Computed values

anion-doped polar o-Hf₀.₅Zr₀.₅O₂ with 3.12% of the anion sites occupied by N and 1.56% of the O sites vacant as charge compensation, biaxially strained (-2%) (001) film, one Hf₁₆Zr₁₆O₆₁N₂ special quasi-random supercell, monodomain state, direction 1 the long axis and direction 3 the polar axis, with P measured from fluorite
functional: r²SCAN
remark: not checked against measurements
piezoelectric constant e31: -0.75 C/m²
piezoelectric constant e32: -1.47 C/m²
piezoelectric constant e15: -0.01 C/m²
piezoelectric constant e24: 0.78 C/m²

cubic Nb (Im-3m), diffusion of interstitial Zn
functional: PBEsol on r²SCAN geometries
remark: not checked against measurements; activation energies built on it missed their lab check
migration barrier (in all three dimensions): 0.14 eV